Computed values

With r²SCAN+rVV10, we obtain for TlCdCsCl₆ (P312) (+0.75% biaxial strain in the (0001) plane) a volume of 33.9 Å³/atom.

With hybrid DFT (HSE06), we obtain for FeLiI₄ (I4̄) a volume of 43.1 Å³/atom.

With r²SCAN+rVV10, we obtain for Ta10CoIr (C2/m) a heat of formation of -0.15 eV per atom.

With r²SCAN+D3(BJ), we obtain for Zn₃Be₃S₅Se (P3m1) (+2% biaxial strain in the (0001) plane, other dimensions held) a theoretical Eg (direct) of 2.845 eV.

Calculations on TiSi2O6 (C2) with rigid-ion Morse (force field) yield a volume of 14.4 Å³/atom.

With DFT-PBEsol, we obtain for Ag₃Rb₂FrP₂ (R3̄m) a C33 of 46.29 GPa, a C44 of 14.25 GPa, a Poisson's ratio (Hill) of 0.298, a longitudinal sound velocity vl (polycrystalline) of 2.716 km/s, a transverse acoustic velocity vT in polycrystalline form of 1.456 km/s and a θD from the mean sound velocity of 158.4 K.

With DFT (r2SCAN), we obtain for AuIr₂ (Fd3̄m) a theoretical energy band gap of 0.00 eV.

Calculations on Zn₄SnTe₂Se₃ (Cm) with PET-OMAD-S (machine-learned potential) yield a lowest zone-center optical phonon frequency (negative if imaginary) of 35.52 cm⁻¹.

Calculations on Cd₂MgSeSTe (Cm) (+1% biaxial strain in the (001) plane) with RS-DDH yield a theoretical Eg (direct) of 2.167 eV.

Calculations on Ba2Cu2Cd2S5 (C2/m) (+2% uniaxial strain along [001], other dimensions held) with DFT-PBEsol (remark: doubtful) yield a mean clamped-ion dielectric constant of 7.242 and a polarization-averaged long-wavelength refractive index of 2.691.

With hybrid DFT (HSE06), we obtain for NiIrGeSi (Pmn2₁) a theoretical energy band gap of 0.00 eV.

Calculations on NbCaNO₂ (I4cm) with DFT (r2SCAN) (remark: doubtful) yield a conduction-band effective mass of 0.63 m_e.